Computed values

Formula & Symmetry & System & Method & Result & expt. \\
\hline
calcium metavanadate & No. 12 & - & r²SCAN+U & volume 12.3 Å³/atom & - \\
BeCr2O4 & Fd-3m & - & r²SCAN+U & shear modulus 126 GPa; Young's modulus 315 GPa & - \\
Cd$_{2}$SnGe$_{2}$Te$_{3}$Se$_{2}$ & No. 156 & - & r²SCAN & density 5.76 g/cm³; energy above competing phases 55 meV/atom; cohesive energy 2.83 eV/atom & - \\
BeGa$_{2}$O$_{4}$ & No. 122 & - & r²SCAN & mean linear thermal expansion at 300 K in the full quasi-harmonic approximation by r2SCAN 3.0 10⁻⁶/K; share of the positive part of the expansion at 300 K that modes with a negative Grüneisen parameter cancel, by r2SCAN 18 %; lowest thermal expansion in any direction at 300 K by r2SCAN 2.8 10⁻⁶/K; highest thermal expansion in any direction at 300 K by r2SCAN 3.2 10⁻⁶/K & - \\
Na$_{3}$Ag$_{2}$AuS$_{3}$ & No. 70 & - & r²SCANh & calculated band gap 3.07 eV & - \\
SiC & Pbca & - & HSE06 & calculated least direct gap 3.28 eV; density 3.20 g/cm³; energy above competing phases 41 meV/atom & SiC (3C, F-43m): smallest direct gap 6.0 eV (298 K); SiC (4-layer polytype, P63mc): density 3.2 g/cm³ (ceramic, sintered, mixed 4H/6H, powder with 1.69 wt% O) \\
Fe$_{8}$Co$_{3}$Pt(103) surface & No. 139 & - & r²SCAN & surface energy 2.75 J/m2 & - \\
Tl$_{2}$MnTeO$_{6}$ & No. 163 & - & r²SCAN & energy of formation -1.36 eV/atom & - \\
PtGa$_{2}$ & No. 140 & - & r²SCAN & density 11.26 g/cm³; cohesive energy 4.25 eV/atom; states at Fermi level 0.37 per eV per atom & - \\
MgAs$_{2}$Te$_{4}$ & No. 166 & temperature: 300, bands: hse06, carriers: electrons, doping: 19 & r²SCAN's bands fitted to HSE06's (with spin-orbit coupling) & band gap of the bands used, in HSE06 with spin-orbit coupling 0.66 eV & - \\
wurtzite AlN & P63mc & temperature: 300 & Boltzmann equation in PET-MAD, on a structure that the potential relaxed and DFT didn't & mean lattice thermal conductivity at 300 K by the Boltzmann equation in a learned potential 284.59 W/(m K); lattice thermal conductivity in its best direction at 300 K by the Boltzmann equation in a learned potential 286.62 W/(m K); lattice thermal conductivity in its worst direction at 300 K by the Boltzmann equation in a learned potential 280.54 W/(m K); ratio of the best direction's lattice thermal conductivity to the worst's at 300 K by the Boltzmann equation in a learned potential 1.02; mean lattice thermal conductivity with one isotope of each element at 300 K by the Boltzmann equation in a learned potential 284.84 W/(m K); mean width of the phonons, as a share of their frequency, at 300 K by the Boltzmann equation in a learned potential 0.21 % & thermal conductivity 260 W/(m K) (substrate ceramic) \\
TlFeF$_{4}$ & No. 11 & - & HSE06, on the structure from r²SCAN+U, of the electrons alone, at long wavelengths & birefringence 0.014; refractive index 1.692 & - \\